Computed values

Crystal; Symmetry; Method; Result
forsterite (magnesium orthosilicate); -; r2SCANh; net magnetic moment 0.00 μB/atom
Cd1 Cu2 Se4 Si1; Pmn21; DFT-r2SCAN; "electronic permittivity 8.15; lowest optical vibration at Γ 41 cm⁻¹; highest vibration at Γ, with the longitudinal shift 423 cm⁻¹; polar coupling factor 1/ε∞ − 1/ε0 0.0285"